Formula	Symmetry	Theory	Surface energy [J/m2]
YNi$_5$(21-30) surface	P6/mmm	r2SCAN meta-GGA	2.20
L21 Fe$_2$MnAl(110) surface	-	r2SCAN meta-GGA	2.02